Computed values

orthorhombic HgSbI (No. 74) by r²SCAN -> volume 34.8 Å³/atom
La2AlO3N (Cmcm) by r²SCAN -> density 6.69 g/cm³, energy above competing phases 54 meV/atom, cohesive energy 6.58 eV/atom
CsRbKAs7 (P1) by r²SCAN -> energy of formation -0.44 eV/atom
tetragonal Rb2VBr4 (No. 139) by r2SCAN+U+rVV10 -> energy of formation -1.65 eV/atom